monoclinic Co<sub>2</sub>Cu<sub>3</sub>Fe<sub>3</sub> (Pm); EAM (force field); lowest optical phonon at the zone centre (negative if imaginary) 105.9 cm⁻¹
tetragonal HfZrAg (I4mm); PET-MAD-S 1.6 (machine-learned potential); lowest optical phonon at the zone centre (negative if imaginary) 121.7 cm⁻¹
triclinic C<sub>18</sub>H<sub>10</sub>Te<sub>4</sub> (P-1); r2SCAN+D3(BJ); lowest optical phonon at the zone centre (negative if imaginary) 29.58 cm⁻¹
Ni2Cu5 (R-3m); EAM (force field); lowest optical phonon at the zone centre (negative if imaginary) 50.92 cm⁻¹
orthorhombic PdPbS (Pca2<sub>1</sub>); PET-OMat-S (machine-learned potential); lowest optical phonon at the zone centre (negative if imaginary) 46.41 cm⁻¹
tetragonal MnPt<sub>14</sub>Sn (P4/mmm); PBEsol; lowest optical phonon at the zone centre (negative if imaginary) 68.82 cm⁻¹
hexagonal PtCoAl (P6<sub>3</sub>/mmc); r²SCAN (remark: doubtful); lowest optical phonon at the zone centre (negative if imaginary) -520.5 cm⁻¹
tetragonal Co<sub>2</sub>IrNi<sub>3</sub>Ga<sub>2</sub> (P-4m2); PBEsol; lowest optical phonon at the zone centre (negative if imaginary) 115.0 cm⁻¹
tetragonal Mn<sub>4</sub>AuAl<sub>5</sub> (P4/mmm); PET-OMat-S (machine-learned potential); lowest optical phonon at the zone centre (negative if imaginary) 41.41 cm⁻¹
Co5Zn3 (Cmmm); MACE-MPA-0 (machine-learned potential); lowest optical phonon at the zone centre (negative if imaginary) 63.62 cm⁻¹
rhombohedral CsK<sub>2</sub>Au<sub>3</sub>Sb<sub>2</sub> (R-3m); PET-OMat-S (machine-learned potential); lowest optical phonon at the zone centre (negative if imaginary) 26.55 cm⁻¹
cubic UAl<sub>2</sub> (Fd-3m), +2.4% strain along [001], no Poisson relaxation; PET-OMat-S (machine-learned potential); lowest optical phonon at the zone centre (negative if imaginary) 45.95 cm⁻¹
tetragonal UMo<sub>4</sub>C<sub>4</sub> (I4/m); r²SCAN; lowest optical phonon at the zone centre (negative if imaginary) 102.2 cm⁻¹
cubic MgZn<sub>3</sub>Po<sub>4</sub> (P-43m); BEEF-vdW; lowest optical phonon at the zone centre (negative if imaginary) -47.11 cm⁻¹
tetragonal LaPtPdIn<sub>2</sub> (P4/nmm); PET-OMat-S (machine-learned potential); lowest optical phonon at the zone centre (negative if imaginary) 37.65 cm⁻¹
CoAu2Ga2 (P3m1); r²SCAN (remark: doubtful); lowest optical phonon at the zone centre (negative if imaginary) 59.04 cm⁻¹
trigonal Se (P3<sub>1</sub>21), under uniaxial strain of +4.5% in the [11-20] direction; rev-vdW-DF2; lowest optical phonon at the zone centre (negative if imaginary) 118.0 cm⁻¹
orthorhombic Ag<sub>2</sub>Co<sub>5</sub>Cu (Cmmm); LDA; lowest optical phonon at the zone centre (negative if imaginary) 38.07 cm⁻¹
C6H14N4O4Te2 (P-1), at 2 GPa; r2SCAN+D3(BJ); lowest optical phonon at the zone centre (negative if imaginary) 50.64 cm⁻¹
triclinic Zn<sub>3</sub>PbHg<sub>2</sub>S<sub>6</sub> (P1); PBEsol; lowest optical phonon at the zone centre (negative if imaginary) 31.74 cm⁻¹
trigonal Li<sub>2</sub>SrSe<sub>2</sub> (P-3m1); MACE-MPA-0+D3(BJ) (machine-learned potential); lowest optical phonon at the zone centre (negative if imaginary) 98.81 cm⁻¹
K2PdS2 (Cmc21); r²SCAN; lowest optical phonon at the zone centre (negative if imaginary) 24.43 cm⁻¹
TaTiW2 (Fm-3m); PET-MAD-S 1.6 (machine-learned potential); lowest optical phonon at the zone centre (negative if imaginary) 115.7 cm⁻¹
rhombohedral Si<sub>7</sub>Ge<sub>2</sub>Sn<sub>5</sub> (R3m); PET-OMat-S (machine-learned potential); lowest optical phonon at the zone centre (negative if imaginary) 32.30 cm⁻¹